When NiCoVSi3 (space group R3m, #160) (+3.6% [0001] uniaxial strain) is calculated with GGA-PBEsol, the volume is 13.1 Å³ per atom.
We ran TPSS on V2ZrMoSi4 (space group Pmm2, #25) (fixed HfZrV2Si4 cell) and found that its density of states within about 0.2 eV of the Fermi level is 0.720 states/eV per atom.
We ran GGA-PBEsol on SnAuAg2 (space group P3m1, #156) and found that its lattice constant a is 3.029 Å, its lattice constant c is 9.469 Å, its density is 11.72 g/cm³, its mean distance to the nearest neighbour is 2.882 Å, its shortest distance from Ag to its first shell of neighbours is 2.829 Å and its longest distance from Ag to its first shell of neighbours is 3.081 Å.
We ran r²SCAN on Pb2Ir3Se2 (space group R-3m, #166) and found that its density of states within about 0.2 eV of the Fermi level is 0.268 states/eV per atom, its shear modulus (Hill average) is 44.80 GPa, its Young's modulus (Hill average) is 115.9 GPa, its elastic constant C11 is 184.4 GPa, its elastic constant C12 is 81.71 GPa and its elastic constant C13 is 61.31 GPa.
When a sheet of HfSTe (+1% biaxial strain in its plane) is calculated with GGA-PBE (remark: doubtful: the gap is so narrow that the bands may be crossed or inverted), the theoretical smallest direct gap is 0.658 eV.
When Hf3SrO6 (space group P4/mmm, #123) is calculated with MACE-MPA-0 (machine-learned potential), the lowest optical phonon at the zone centre (negative if imaginary) is -240.1 cm⁻¹.
We ran GGA-PBEsol on V4CN3 (space group Pm-3m, #221) (external pressure of 7.5 GPa) and found that its Poisson's ratio (Hill average) is 0.262, its longitudinal speed of sound in a polycrystal is 10.10 km/s, its transverse speed of sound in a polycrystal is 5.733 km/s and its elastic Debye temperature is 936.1 K.
When C54 TiGe2 is calculated with SCAN, the density of states within about 0.2 eV of the Fermi level is 0.348 states/eV per atom.
When Eu2Zn3Si (space group Pmc21) is calculated with PBE+U, the net magnetic moment is 2.40 μB per atom.
When Zr3Ge3N8 (space group R3) (+2.4% biaxial strain in the (0001) plane) is calculated with GGA-PBE, the volume is 14.1 Å³ per atom.
We ran GFN1-xTB (tight binding) on SiGe (space group P3m1, #156) (+1% isotropic strain within the (10-10) plane) (remark: doubtful: the gap is so narrow that the bands may be inverted) and found that its hole mass (harmonic mean over directions) is 0.146 m_e.
We ran GGA-PBEsol on a sheet of AlBP2 and found that its mean in-plane Young's modulus of the sheet is 82.21 N/m.
When YIn4N5 (space group I4/m) (+1.5% biaxial strain in the (001) plane) is calculated with GFN1-xTB (tight binding), the energy relative to the unstrained cell is 11.68 meV/atom and the mean in-plane stress, positive in tension is 24.14 GPa.
We ran GGA-PBE on Ge2BiSb3Te8 (space group Cm, #8) (external pressure of 4.5 GPa) and found that its longest distance from Bi to its first shell of neighbours is 3.206 Å and its change in volume is -8.789 %.
We ran r²SCAN on PtAsCu6 (space group Fm-3m, #225) and found that its density of states at the Fermi level is 0.347 states/eV per atom, its shear modulus (Hill average) is 47.57 GPa, its Young's modulus (Hill average) is 130.0 GPa, its elastic constant C11 is 201.7 GPa, its elastic constant C12 is 142.3 GPa and its elastic constant C44 is 65.23 GPa.
When CdZnSSe (space group Pm, #6) (+1% [010] uniaxial strain) is calculated with GLLB-SC, the hole mass (harmonic mean over directions) is 0.332 m_e.
We ran PET-OMAD-S (machine-learned potential) on NiPd2PtSi4 (space group Pm, #6) (+2% [010] uniaxial strain) and found that its volume is 14.0 Å³ per atom.
We ran MACE-MPA-0 (machine-learned potential) on GaBiAsSb (space group R3m, #160) and found that its lowest optical phonon at the zone centre (negative if imaginary) is 42.83 cm⁻¹.
We ran DFT-LDA on Ni2Pd2Co3 (space group R3m, #160) (+1.6% isotropic strain within the (0001) plane) and found that its density of states within about 0.2 eV of the Fermi level is 1.424 states/eV per atom, its spin polarisation near the Fermi level is -73.95 % and its largest spin moment on one atom is 1.765 μB.
We ran GGA-PBE on BiNbLi2O6 (space group R3, #146) (-0.5% isotropic strain within the (0001) plane) and found that its theoretical smallest direct gap is 1.700 eV.
When wurtzite GaSb (external pressure of 0.5 GPa) is calculated with GGA-PBEsol, the volume is 28.2 Å³ per atom.
When V3Nb3As2 (space group R32, #155) is calculated with GGA-PBE, the lowest optical phonon at the zone centre (negative if imaginary) is 133.2 cm⁻¹.
When ZnSiN2 (space group P3m1, #156) (-1.6% [1-100] uniaxial strain) is calculated with HSE06@PBE, the theoretical band gap is 2.21 eV.
We ran HSE06@PBE on a sheet of SnSO4 and found that its electron affinity is 3.25 eV.